The etch step (*O)2SiF2 + F(g) → (*O)SiF3 + *O• (F• breaking the Si-O back bond, from the Si side) on SiO2(0001) (α-quartz) bearing 9.7 F nm⁻² (surface area of 1.44 nm² per cell) was studied in HSE06-D3(BJ)//r2SCAN+rVV10 with a CCSD(T) cluster correction (remark: this method missed its lab check on barriers; semilocal DFT tends to lower or remove radicals' barriers), where its activation barrier relative to the adsorbed state equals 1.26 eV, its transition state energy with respect to the separated reactants equals 1.22 eV and its transition-state energy relative to the final state, ETS − EFS equals 1.59 eV.
The reaction GeH3SiH3(g) + H* → GeH3* + SiH4(g) (exchange with a surface group; the molecule's Ge atom gives one of its own H atoms to the leaving group, and takes the surface's) at a surface Ge atom on H-covered Ge(001)-2×1 (2.56 nm² cell) was studied in r2SCAN+rVV10 (remark: not checked against measurements; the saddle covers only part of the step), where its activation barrier relative to the adsorbed state equals 1.53 eV, its ETS relative to separated reactants equals 1.16 eV, its Eb,rev referenced to the adsorbed products equals 1.77 eV and its overall reaction barrier, maximum energy rise from any state to a subsequent state, including product desorption equals 1.53 eV.